Computed values

formula, space group, system, functional, remark, result
the reaction CH3CH(CH3)NC(CH2)NCH(CH2)CH2* → CH3C(CH3)NC(CH2)NCH(CH2)CH2* + H* on Ni/Si-terminated NiSi(010) (axes b < a < c), -, -, harmonic transition-state theory on RPBE//rev-vdW-DF2, "may include a sideways shift of the top layer, which this method favours", log10 of the forward rate constant in s⁻¹ (200 °C) 4.6; log10 of the forward rate constant in s⁻¹ (300 °C) 6.2; log10 of the forward rate constant in s⁻¹ (400 °C) 7.4
SiHCl3 + In(CH3)3 → SiCl3CH3 + InH(CH3)2 (gas-phase ligand exchange), -, -, CCSD(T)//ωB97X-D3(BJ), not checked against measurements, reaction enthalpy at 298 K -36.0 kJ/mol
arsenic dangling bond backed by two gallium atoms in the vicinity of the interface of Al2O3 with arsenic-terminated GaAs(001), -, "0.7 Å into the GaAs from interface 1, the upper As-terminated (001) face of GaAs against Al2O3, total charge 0, reaction: among the atoms of As• + NH3, a step that breaks As-As, Al-N and N-H and forms As-N, As-H and Al-N", r²SCAN, one path at one site in one model; not checked against measurements, energy of the initial state relative to the neutral dangling bond alone and NH3 in the gas -0.57 eV; energy of the final state relative to the neutral dangling bond alone and NH3 in the gas 0.18 eV
homogeneous gas reaction CoH(PF3)4 + CH3 → Co(PF3)4 + CH4 (abstraction route), -, -, collision theory for hard spheres 5 Å across, "not checked against measurements; no saddle was found, and the real rate may be far lower", "log10 of an upper bound on the rate constant in cm³ molecule⁻¹ s⁻¹ (100 °C, high-pressure limit) -9.2; log10 of an upper bound on the rate constant in cm³ molecule⁻¹ s⁻¹ (200 °C, high-pressure limit) -9.2; log10 of an upper bound on the rate constant in cm³ molecule⁻¹ s⁻¹ (300 °C, high-pressure limit) -9.1; log10 of an upper bound on the rate constant in cm³ molecule⁻¹ s⁻¹ (400 °C, high-pressure limit) -9.1"
CoSi2(001)/Pca2_1-Hf0.5Zr0.5O2(001)/CoSi2(001) junction in short circuit with Si termination of both electrodes, -, "8 cation planes thick, ordered alloy, fluorite-type CoSi2 strained to fit the film, abrupt single-domain model, polarization counted from cubic fluorite, with 1/2 O removed and 1/2 N added for each outermost cation at its top interface, polarized away from the top interface", r²SCAN+rVV10, not checked against measurements, mean out-of-plane polar cation-anion offset in the bulk 0.29 Å
amorphous indium-zinc oxide (2:1 In:Zn), -, "O atom (of a hydroxyl; neighbours In at 2.25 Å (which has 6 O), In at 2.29 Å (6 O), In at 2.30 Å (6 O); H at 0.983 Å; 0.98 Å from the defect) at interstitial H (charge +1; as a hydroxyl; nearest metals Zn at 2.4 Å, In at 2.5 Å, In at 2.6 Å, In at 2.7 Å and Zn at 2.8 Å)", LAK with a full core hole on r²SCAN geometries, such values missed their lab check; a learned potential made the glass, shift of the onset of the O K-edge absorption (relative to the same atom without the defect) 2.29 eV; shift of the centroid of the O K-edge absorption (relative to the same atom without the defect) 0.87 eV
hydroxylated (0001) surface of α-Al2O3 with a bridging OH density of 15.3 nm⁻², -, "surface O atom (bonded to 2 Al, and to Ga of the adsorbate; level with the adsorbate-free surface's top heavy atom; one of 2 alike) beside the adsorbed product of the step O-H* + O-GaMe2* → (O)2GaMe* + CH4 (earlier: GaMe3 binds at O-H and loses Me as CH4), θ = 0.73 nm⁻²", r²SCAN ΔSCF on r²SCAN+rVV10 geometries, "its lab check passed, but had no case like this; the product may have lower forms", "core-level O 1s binding energy (from the vacuum level of the adsorbate-free surface, calibrated to one measured line) 534.01 eV; core-level O 1s binding-energy shift (relative to the substrate's own line) -0.23 eV; initial-state part of the O 1s shift (relative to the substrate's own line) -0.41 eV; final-state (screening) part of the O 1s shift (relative to the substrate's own line) 0.18 eV"
Ti(0001) (clean surface), -, "ordered monolayer of the phosphonic acid C12H27O3P (R-PO(OH)2 → RPO3H* + ½ H2, R = dodecyl), packing density 4.49 molecules/nm², 1 per supercell", rev-vdW-DF2, "r2SCAN+rVV10's magnetism here may be an artefact; without spin, though the layer may be magnetic", number of gauche bonds in the tails 0 per cell; mean number of bonds to the surface 4 per molecule; mean bond length from the molecule's O to the surface's Ti 2.18 Å
amorphous indium-gallium oxide (1:5 In:Ga), -, "O atom (bonded to 1 In and 2 Ga at 1.86 to 2.09 Å), defect-free, melt-quenched sample 3", r²SCAN, such values missed their lab check; a learned potential made the glass, quadrupole coupling C_Q of ¹⁷O 6.99 MHz; field-gradient asymmetry η 0.68
gaseous SrH2, -, name: strontium dihydride, binary-encounter-Bethe (BEB) theory on G0W0 levels//ωB97X-D3(BJ), this method missed its lab check, peak total electron-impact ionization cross section 7.29 Å²
silicon-I, -, "C substitutional neighboring a Pt substitutional, net spin moment: 0 μB for charge 0, 1 μB for charge -1", DD-r²SCAN, "such barriers missed their lab check, and real ones can be far lower", Marcus capture barrier (electron capture at charge 0) 0.04 eV; Marcus capture barrier (hole capture at charge -1) 1.57 eV
an isolated pair of neutral Lu atoms, -, "lowest electronic state found, relative to the separate atoms", scalar-relativistic r²SCAN, not checked against measurements, interaction energy (0.4 Å apart) 9608.7 eV; interaction energy (0.45 Å apart) 6634.9 eV; interaction energy (0.5 Å apart) 4707.4 eV; interaction energy (0.6 Å apart) 2417.1 eV; interaction energy (0.7 Å apart) 1298.3 eV; interaction energy (0.8 Å apart) 731.0 eV
amorphous In-Ga-Zn-O (In:Ga:Zn = 5:1:3), -, "Zn atom (neighbours O at 1.94, 1.96 and 1.97 Å; H at 1.64 Å; nearest metal Zn at 2.89 Å; 1.64 Å from the defect) at an O vacancy holding one H (charge -1; as H on metal; the missing O was bonded to 2 In and 2 Zn; nearest metals In at 1.6 Å, In at 2.0 Å, Zn at 2.1 Å, Zn at 3.2 Å and Zn at 3.5 Å)", HSE06 on r²SCAN geometries, "such values missed their lab check; a learned potential made the glass; metals trap two of the electrons, and in HSE06 such forms are almost never as stable as charge +1", quadrupole coupling C_Q of ⁶⁷Zn 10.7 MHz; field-gradient asymmetry η 0.26
zincblende boron phosphide, -, Rh at the B position, HSE, not converged with the cell's size, zero phonon line (electron capture at charge +1) 1.15 eV
bare TiN(100), -, "ordered monolayer of the carboxylic acid C8H8O2 (R-COOH → RCOO* + ½ H2, R = benzyl), 3.74 molecules per nm², 1 per cell", rev-vdW-DF2, -, mean number of bonds to the surface 2 per molecule; mean bond length from the molecule's O to the surface's Ti 2.08 Å
W (tungsten), Im-3m, "suspended (111)-oriented film, 0.46 nm in thickness,, 5-layer slab at 300 K, current in the [1-21] direction", PBEsol on rescaled r²SCAN geometries, not checked against measurements; very sensitive to the Fermi level, ballistic conductance per width (Fermi level shifted by +0.1 eV) 1.59 G₀/nm